ordered Cd0.25Zn0.75Te [R3m, No. 160], +1.5% [11-20] uniaxial strain
functional: r2SCAN
cell volume per atom: 30.4 Å^3/atom

ilmenite ZnSnO3, under biaxial strain of +3% in the (0001) plane
functional: rigid-ion Morse (force field)
cell volume per atom: 11.7 Å^3/atom